Computed values

We ran r²SCAN+D3(BJ)+SOC on neutral V_Se (site 8 of 8) in Pt5SSe8Te (space group P3m1) (vs. pure elements, 45 atoms/cell) (remark: doubtful: it includes the strain energy of another functional's geometry) and found that its E_f is 1.64 eV.
We ran DFT-PBEsol on neutral Mo_Ag (site 2 of 2) in Mo12PtAg2Al intermetallic (space group P2/m) (vs. pure elements, 32 atoms/cell) and found that its E_f is -1.21 eV.